a-SiO2-coated a-InGaZnO4 (model structure 2), Zn atom (bonded to 4 O at 1.97 to 2.18 Å; 4.5 Å from the defect's centre; 0.9 Å into the amorphous InGaZnO4 from the interface) at an O vacancy with 2 N in place of 2 O beside it (charge +6; 4.0 Å into the amorphous InGaZnO4 from the interface) in a stack by r²SCAN ΔSCF on HSE06 geometries (remark: atoms' shifts narrowly missed their lab check; one small model of the interface; includes a wider rearrangement of the stack; an unsure alignment; atoms move off their sites; the defect has rebonded away from its first site) → Zn 2p binding energy shift with respect to the same atom without the defect 1.67 eV
corundum (Al2O3), vacancy–germanium defect pair (V(O)–Ge(Al)), overall spin moment 1 μB when the defect charge is 0, 0 μB when it is -1 by r2SCAN meta-GGA (remark: this method missed its lab check) → ε(-/0) − Ev 5.27 eV, Ec − ε(-/0) 1.88 eV
wurtzite Al0.67Sc0.33N(0001) thin film sandwiched between VN(001) electrodes under short-circuit conditions, 8 cation layers thick, ordered alloy with minority cations in zigzag chains, rock-salt VN strained to match the film, abrupt interfaces, single domain by PBEsol on r²SCAN+rVV10 geometries (remark: the same calculation in r2SCAN+rVV10 missed its lab check; sensitive to spin; includes any change in the interface's bonding) → switching-induced shift of the electron injection barrier (P away from minus toward the electrode) 0.66 eV
AlN(10-10), with one NH2 on each top Al and one H on each top N, N atom (in C6H18N3Sn; bonded to 2 C and Sn; one of 2 alike) of the adsorbed product of the step N-H* + Sn(NMe2)4 → N-Sn(NMe2)3* + HNMe2, coverage 1.08 per nm² by r²SCAN ΔSCF on r²SCAN+rVV10 geometries (remark: not checked against measurements; the product may have lower forms) → N 1s core-level shift relative to N bonded to 2 C and Sn in gas-phase Sn(NMe2)4 -2.05 eV, initial-state contribution to the N 1s core-level shift relative to N bonded to 2 C and Sn in gas-phase Sn(NMe2)4 -1.20 eV, final-state component of the N 1s XPS shift relative to N with 2 C and Sn neighbors in gaseous tetrakis(dimethylamido)tin -0.85 eV